First-principles data

Task: estimate the PBEsol result for a (110)-oriented In2NP surface [Pmc21] (film thickness 16.6 Å).
Answer: theoretical energy band gap 0.37 eV